crystal & system & functional & remark & result \\
\hline
otherwise H-passivated Si(001)-2×1 surface with Ge as the topmost atomic layer & reaction Cl* + H* → HCl(g) (recombinative desorption; both atoms leave one Ge atom) with both atoms from the first of two neighbouring top atoms that aren't dimerised (GeH-Cl and GeH-H), surface cell area 2.36 nm² & ωB97M-V//r2SCAN+rVV10 with a CCSD(T) cluster correction & r2SCAN+rVV10 missed its lab check on barriers & reaction barrier 2.13 eV; reverse activation barrier measured from the adsorbed final state 0.70 eV \\
bare Mo(110) & reaction Ru(tmm)(CO)3 → Ru(tmm)(CO)3* (between the inhibitors; Ru(tmm)(CO)3 = tricarbonyl(trimethylenemethane)ruthenium) at a full inhibitor layer of (dimethylamino)trimethylsilane (bound by SiMe3(NMe2) → SiC5H14N* + ½ H2; 2.0 per nm²), 1.54 nm² cell & r2SCAN+rVV10 & not checked against measurements; its electronic state is in doubt; the inhibitors move aside, over an unknown barrier; the top may be a constrained point on the way into the layer & Ea from the adsorbed state 0.58 eV \\